Relaxed structures from a DFT study of Al on Si's site next to a vacancy of C in SiC (P63mc); 4H polytype

They can include metastable forms, forms that only their symmetry keeps from distorting, and reference structures, such as a clean host or a free molecule. Many lattices were held, and may come from another functional. Learned potentials proposed many of the starting structures, and made any amorphous part.

A supercell with the defect (1 Al, 47 C and 47 Si atoms, charge -1), relaxed in r2SCAN:
95
Lattice="9.2337 5.3311 0 -9.2337 5.3311 0 0 5.3311 10.0772" pbc="T T T"
Si 4.62 2.672 0.002
Si -6.204 5.325 0.003
Si 3.127 5.323 0.002
Si 1.54 7.998 0.004
Si 6.323 5.274 0.083
Si -0.147 10.591 0.109
C -1.538 2.608 1.891
C 1.537 2.657 1.888
C -6.159 5.322 1.893
C -3.077 5.315 1.876
C 0.002 5.314 1.876
C 3.086 5.322 1.893
C -4.615 7.989 1.893
C -1.537 7.987 1.892
C 1.542 7.986 1.896
C 4.622 7.988 1.888
C 6.15 5.31 1.951
C 0.022 10.634 1.968
Si -0.006 1.769 2.53
Si -4.613 4.433 2.514
Si -1.537 4.396 2.484
Si 1.54 4.433 2.516
Si 4.613 4.431 2.539
Si -6.16 7.1 2.519
Si -3.075 7.092 2.515
Si 0.002 7.09 2.517
Si 3.088 7.099 2.52
Si 6.168 7.102 2.528
Si 1.554 9.757 2.548
Si -1.535 9.766 2.553
C -1.537 4.439 4.395
C 1.538 4.447 4.413
C -6.158 7.105 4.414
C -3.077 7.11 4.404
C 0.001 7.109 4.408
C 3.084 7.104 4.415
C 6.152 7.112 4.422
C -4.624 9.769 4.432
C -1.537 9.789 4.418
C 1.553 9.765 4.437
C 4.619 9.775 4.408
C 0.008 12.443 4.423
Si -3.068 5.335 5.032
Si -0.013 5.336 5.04
Si -7.695 8.003 5.043
Si -4.619 7.991 5.041
Si -1.539 8.016 5.018
Si 1.544 7.989 5.043
Si 4.62 8.002 5.041
Si 7.696 8.001 5.035
Si -3.082 10.672 5.04
Si 0.007 10.67 5.04
Si 3.071 5.332 5.05
Si 3.087 10.663 5.051
C -0.019 5.35 6.928
C -4.621 7.998 6.92
C 1.542 7.997 6.923
C 4.618 8.016 6.928
C -1.542 8.083 6.854
C -6.169 10.676 6.942
C -3.089 10.692 6.921
C 0.009 10.69 6.921
C 3.089 10.676 6.942
C 6.163 10.677 6.911
C -1.539 13.341 6.924
C 1.536 13.346 6.93
Si -3.092 8.916 7.54
Si 0.009 8.913 7.538
Si 1.501 6.225 7.575
Si -1.557 6.343 7.563
Si -6.157 8.893 7.562
Si 3.076 8.893 7.562
Si 6.164 8.91 7.552
Si -4.628 11.572 7.561
Si -1.54 11.562 7.553
Si 1.547 11.569 7.562
Si 4.649 11.556 7.571
Si -0.011 14.241 7.56
C -3.147 8.912 9.398
C 0.064 8.905 9.397
C 6.181 8.872 9.448
C -1.538 11.534 9.448
C 1.434 6.209 9.472
C -6.169 8.879 9.458
C 3.091 8.88 9.458
C 4.726 11.538 9.471
C -4.645 11.566 9.457
C 1.571 11.554 9.457
C -0.014 14.194 9.454
Al -1.544 7.895 9.923
Si -4.6 8 10.067
Si 1.523 7.999 10.067
Si -3.092 10.642 10.057
Si 0.014 10.637 10.058
Si -1.535 13.297 10.074

A supercell with the defect (1 Al, 47 C and 47 Si atoms, charge -1), relaxed in HSE06:
95
Lattice="9.2337 5.3311 0 -9.2337 5.3311 0 0 5.3311 10.0772" pbc="T T T"
Si 4.62 2.672 0.002
Si -6.207 5.325 0.002
Si 3.129 5.324 0.002
Si 1.539 7.998 0.003
Si 6.325 5.269 0.087
Si -0.152 10.59 0.108
C -1.538 2.608 1.892
C 1.536 2.657 1.888
C -6.16 5.322 1.893
C -3.077 5.315 1.876
C 0.002 5.315 1.876
C 3.086 5.322 1.893
C -4.616 7.989 1.894
C -1.537 7.988 1.891
C 1.542 7.986 1.896
C 4.622 7.988 1.888
C 6.149 5.309 1.954
C 0.021 10.634 1.968
Si -0.006 1.769 2.529
Si -4.614 4.433 2.514
Si -1.537 4.397 2.484
Si 1.54 4.434 2.516
Si 4.612 4.43 2.541
Si -6.16 7.1 2.519
Si -3.075 7.092 2.515
Si 0.002 7.09 2.516
Si 3.087 7.099 2.52
Si 6.167 7.101 2.528
Si 1.554 9.756 2.548
Si -1.535 9.766 2.553
C -1.537 4.438 4.394
C 1.538 4.447 4.413
C -6.159 7.105 4.414
C -3.077 7.11 4.405
C 0.001 7.109 4.407
C 3.084 7.104 4.415
C 6.152 7.112 4.422
C -4.625 9.769 4.434
C -1.538 9.789 4.418
C 1.553 9.765 4.438
C 4.62 9.775 4.408
C 0.008 12.443 4.423
Si -3.067 5.334 5.032
Si -0.013 5.335 5.04
Si -7.695 8.003 5.043
Si -4.619 7.99 5.041
Si -1.539 8.016 5.017
Si 1.544 7.989 5.043
Si 4.619 8.003 5.041
Si 7.696 8 5.034
Si -3.082 10.671 5.04
Si 0.007 10.67 5.039
Si 3.071 5.332 5.051
Si 3.088 10.663 5.051
C -0.02 5.35 6.927
C -4.621 7.998 6.921
C 1.542 7.997 6.923
C 4.618 8.016 6.929
C -1.541 8.083 6.853
C -6.17 10.676 6.944
C -3.089 10.692 6.921
C 0.01 10.691 6.92
C 3.09 10.677 6.944
C 6.165 10.678 6.911
C -1.539 13.341 6.924
C 1.537 13.347 6.93
Si -3.092 8.916 7.538
Si 0.01 8.914 7.536
Si 1.5 6.225 7.575
Si -1.555 6.344 7.565
Si -6.157 8.893 7.562
Si 3.076 8.894 7.562
Si 6.165 8.911 7.552
Si -4.629 11.572 7.561
Si -1.54 11.562 7.552
Si 1.548 11.569 7.562
Si 4.651 11.556 7.572
Si -0.011 14.242 7.558
C -3.15 8.916 9.397
C 0.068 8.908 9.395
C 6.18 8.871 9.448
C -1.538 11.534 9.448
C 1.427 6.208 9.473
C -6.169 8.879 9.458
C 3.091 8.88 9.458
C 4.733 11.537 9.473
C -4.648 11.566 9.457
C 1.573 11.556 9.458
C -0.015 14.195 9.454
Al -1.544 7.907 9.923
Si -4.6 8 10.066
Si 1.524 7.999 10.066
Si -3.094 10.645 10.056
Si 0.016 10.64 10.057
Si -1.536 13.297 10.074

A supercell with the defect (1 Al, 47 C and 47 Si atoms, charge -1), relaxed in PBEsol:
95
Lattice="9.2337 5.3311 0 -9.2337 5.3311 0 0 5.3311 10.0772" pbc="T T T"
Si 4.623 2.678 0.001
Si -6.205 5.327 0.001
Si 3.128 5.326 0.001
Si 1.536 8.003 0.003
Si 6.324 5.289 0.074
Si -0.146 10.607 0.105
C -1.538 2.61 1.896
C 1.538 2.658 1.889
C -6.158 5.323 1.891
C -3.076 5.316 1.876
C 0.002 5.315 1.876
C 3.086 5.323 1.891
C 6.151 5.314 1.947
C -4.614 7.99 1.893
C -1.536 7.99 1.891
C 1.542 7.987 1.896
C 4.621 7.988 1.888
C 0.024 10.637 1.967
Si -0.004 1.77 2.533
Si -4.613 4.433 2.513
Si -1.536 4.397 2.484
Si 1.541 4.434 2.516
Si 4.614 4.432 2.538
Si -6.158 7.101 2.519
Si -3.074 7.093 2.514
Si 0.002 7.091 2.517
Si 3.087 7.1 2.52
Si 6.166 7.103 2.531
Si 1.556 9.757 2.548
Si -1.534 9.767 2.55
C -1.537 4.438 4.393
C 1.538 4.446 4.412
C -6.158 7.104 4.414
C -3.077 7.109 4.403
C 0.001 7.108 4.408
C 3.084 7.103 4.414
C 6.151 7.111 4.423
C -4.623 9.769 4.431
C -1.537 9.787 4.419
C 1.553 9.763 4.438
C 4.619 9.774 4.406
C 0.009 12.442 4.425
Si -3.068 5.333 5.029
Si -0.012 5.335 5.039
Si -7.694 8.003 5.043
Si -4.619 7.99 5.04
Si -1.539 8.011 5.02
Si 1.544 7.988 5.043
Si 4.619 8.002 5.041
Si 7.697 8 5.034
Si -3.081 10.67 5.04
Si 0.007 10.668 5.04
Si 3.071 5.332 5.05
Si 3.088 10.663 5.051
C -0.019 5.347 6.926
C -4.62 7.997 6.92
C 1.541 7.996 6.923
C 4.617 8.014 6.928
C -1.543 8.072 6.861
C -6.17 10.675 6.943
C -3.089 10.689 6.922
C 0.008 10.687 6.922
C 3.088 10.676 6.943
C 6.161 10.674 6.906
C -1.539 13.34 6.924
C 1.536 13.345 6.931
Si -3.09 8.912 7.541
Si 0.007 8.909 7.539
Si 6.163 8.91 7.55
Si 1.501 6.224 7.575
Si -1.559 6.324 7.564
Si -6.157 8.893 7.561
Si 3.075 8.893 7.562
Si -4.628 11.571 7.561
Si -1.54 11.561 7.553
Si 1.546 11.568 7.561
Si 4.648 11.555 7.57
Si -0.011 14.241 7.558
C -3.144 8.908 9.4
C 0.062 8.9 9.399
C 6.184 8.883 9.445
C -1.538 11.537 9.448
C 1.432 6.21 9.471
C -6.168 8.88 9.457
C 3.09 8.882 9.458
C 4.728 11.538 9.471
C -4.643 11.568 9.457
C 1.57 11.556 9.458
C -0.017 14.205 9.453
Al -1.544 7.886 9.938
Si -4.603 8 10.068
Si 1.526 7.999 10.068
Si -3.09 10.643 10.057
Si 0.013 10.639 10.058
Si -1.535 13.303 10.074

A supercell with the defect (1 Al, 47 C and 47 Si atoms, charge -1), relaxed in RPBE:
95
Lattice="9.2337 5.3311 0 -9.2337 5.3311 0 0 5.3311 10.0772" pbc="T T T"
Si 4.622 2.677 0.001
Si -6.207 5.326 0.001
Si 3.13 5.325 0.001
Si 1.537 8.002 0.003
Si 6.34 5.288 0.074
Si -0.162 10.605 0.103
C -1.538 2.607 1.889
C 1.537 2.658 1.889
C -6.158 5.323 1.892
C -3.076 5.315 1.876
C 0.002 5.315 1.876
C 3.086 5.323 1.892
C 6.151 5.313 1.947
C -4.614 7.99 1.893
C -1.537 7.989 1.891
C 1.542 7.986 1.896
C 4.621 7.988 1.888
C 0.023 10.637 1.966
Si -0.005 1.77 2.53
Si -4.613 4.433 2.514
Si -1.536 4.395 2.482
Si 1.541 4.434 2.516
Si 4.614 4.432 2.537
Si -6.159 7.101 2.519
Si -3.074 7.092 2.514
Si 0.001 7.09 2.517
Si 3.087 7.1 2.52
Si 6.167 7.102 2.529
Si 1.555 9.757 2.547
Si -1.535 9.767 2.551
C -1.537 4.438 4.392
C 1.537 4.447 4.413
C -6.158 7.105 4.414
C -3.077 7.109 4.404
C 0.001 7.108 4.408
C 3.084 7.104 4.414
C 6.152 7.112 4.422
C -4.624 9.769 4.431
C -1.537 9.788 4.419
C 1.553 9.764 4.437
C 4.62 9.775 4.408
C 0.009 12.443 4.423
Si -3.067 5.334 5.031
Si -0.014 5.335 5.041
Si -7.695 8.003 5.043
Si -4.619 7.991 5.04
Si -1.539 8.012 5.019
Si 1.544 7.988 5.043
Si 4.619 8.002 5.041
Si 7.697 8 5.033
Si -3.082 10.67 5.04
Si 0.007 10.669 5.04
Si 3.071 5.332 5.051
Si 3.088 10.663 5.051
C -0.022 5.349 6.93
C -4.621 7.997 6.92
C 1.542 7.996 6.923
C 4.617 8.015 6.929
C -1.542 8.075 6.86
C -6.171 10.676 6.944
C -3.089 10.69 6.922
C 0.009 10.688 6.922
C 3.089 10.676 6.944
C 6.165 10.676 6.911
C -1.539 13.34 6.923
C 1.536 13.346 6.931
Si -3.091 8.913 7.541
Si 0.008 8.91 7.539
Si 1.5 6.225 7.576
Si -1.558 6.333 7.576
Si -6.157 8.893 7.562
Si 3.076 8.893 7.563
Si 6.164 8.91 7.551
Si -4.628 11.571 7.561
Si -1.54 11.561 7.553
Si 1.547 11.569 7.562
Si 4.649 11.556 7.572
Si -0.012 14.241 7.559
C -3.143 8.908 9.4
C 0.061 8.9 9.399
C 6.183 8.88 9.445
C -1.538 11.535 9.448
C 1.427 6.208 9.473
C -6.168 8.88 9.458
C 3.09 8.881 9.458
C 4.733 11.537 9.472
C -4.645 11.567 9.458
C 1.571 11.555 9.458
C -0.017 14.202 9.452
Al -1.544 7.876 9.924
Si -4.601 7.999 10.067
Si 1.524 7.998 10.068
Si -3.091 10.642 10.057
Si 0.013 10.638 10.058
Si -1.536 13.301 10.074
